Relaxed structures from a DFT study of a free-standing 0.62 nm thick (010) film of TiSi2 (Fddd); with a the shortest axis and c the longest, 9 atomic layers, both faces Si-terminated and cut 0.72 Å above the next Ti layer, with 4.9 F atoms/nm² adsorbed in an ordered layer on the top face

They can include metastable forms, forms that only their symmetry keeps from distorting, and reference structures, such as a clean host or a free molecule. Many lattices were held, and may come from another functional.

A film (1 F, 6 Si and 3 Ti atoms), relaxed in PBEsol:
10
Lattice="4.7813 0 0 2.3906 4.2622 0 0 0 20.6" pbc="T T F"
Si 3.814 2.245 7.633
Ti 2.443 4.255 8.224
Si 1.331 2.071 8.817
Si 4.847 4.18 9.292
Ti 3.658 2.07 10.282
Si 2.457 4.19 10.913
Si 1.344 2.071 11.426
Ti 4.826 4.178 12.177
Si 4.336 1.546 12.868
F 4.239 3.136 13.81

A film (1 F, 6 Si and 3 Ti atoms), relaxed in r2SCAN:
10
Lattice="4.7813 0 0 2.3906 4.2622 0 0 0 20.6" pbc="T T F"
Si 3.837 2.263 7.609
Ti 2.431 4.252 8.209
Si 1.317 2.066 8.835
Si 4.83 4.175 9.265
Ti 3.648 2.066 10.277
Si 2.454 4.19 10.929
Si 1.33 2.082 11.42
Ti 4.827 4.202 12.192
Si 4.377 1.54 12.891
F 4.244 3.107 13.816

A film (1 F, 6 Si and 3 Ti atoms), relaxed in PBEsol:
10
Lattice="4.7813 0 0 2.3906 4.2622 0 0 0 20.6" pbc="T T F"
Si 3.594 2.309 7.691
Ti 4.735 0.143 8.309
Si 5.959 2.245 8.899
Si 2.354 0.106 9.297
Ti 3.558 2.237 10.343
Si 4.738 0.081 10.992
Si 6.042 2.281 11.43
Ti 2.292 0.072 12.394
Si 4.413 1.521 12.876
F 4.375 4.028 14.142

A film (1 F, 6 Si and 3 Ti atoms), relaxed in r2SCAN:
10
Lattice="4.7813 0 0 2.3906 4.2622 0 0 0 20.6" pbc="T T F"
Si 3.617 2.317 7.661
Ti 4.722 0.13 8.285
Si 5.945 2.228 8.913
Si 2.336 0.089 9.228
Ti 3.545 2.219 10.331
Si 4.732 0.064 11.013
Si 6.02 2.291 11.411
Ti 2.28 0.087 12.444
Si 4.45 1.5 12.877
F 4.413 4.1 14.21
